Computed values

At the DFT-r2SCAN level, TmCuW2O8 (010) (P2/c) shows a surface energy γ of 0.51 J m⁻².
According to DFT-r2SCAN, the (101) surface of NbAu (P4/nmm) has a WF of 4.17 eV.
At the DFT-r2SCAN level, a B_{i} center in HfTa2C2 (Immm) shows an interstitial boron binding energy of 1.23 eV, a relaxation volume Ω_rel of an interstitial boron atom of 1.6 Å3 and a ΔM_tot of the cell on adding one B atom of 0.00 Bohr magnetons.
At the r2SCAN+rVV10 level, HfGeS3 (Pnma) shows a bulk modulus of 28 GPa.
According to the study of adsorption in HSE06 (starting from r2SCAN's structures), Zn3Ta2O8 (110) (C2/c) has an adsorption energy E_ads of OH calculated with the HSE06 hybrid functional of 2.27 eV.
At the DFT-r2SCAN level, NiAs-type IrSb shows a modulus of rigidity (G) of 67 GPa and a Young's modulus of elasticity of 178 GPa.
According to DFT-HSE06, AgCdInS3 (Cm) (remark: or more) has a HSE06 hole effective mass along the heaviest direction of 50 mₑ.
At the r2SCAN with the RPA's correction level, a V_{O}^0 center in Ru2O5 (C2/c) shows a RPA-corrected E_f(V_O) of 2.30 eV.
At the r2SCAN+U level, Cr4Sn3Sb(PO4)8 (Cm) shows a crystal density of 4.09 g/cc, a formation energy with respect to competing phases of 99 meV atom⁻¹ and a total density of states (TDOS) at E_F of 0.18 per eV per atom.
At the r2SCANh level, Mg18Zn17SnSe18S18 (P3m1) shows a computed band gap including spin-orbit coupling of 1.85 eV, a crystal density of 3.67 g/cc and a formation energy with respect to competing phases of 45 meV atom⁻¹.
At the G0W0 with spin-orbit coupling level, BiSbSe3 (Pnma) shows a computed energy band gap of 0.93 eV.
According to r2SCAN+rVV10, Tl2MgSnSe4 (I-42m) has an average volume per atom of 27.5 Å3/atom.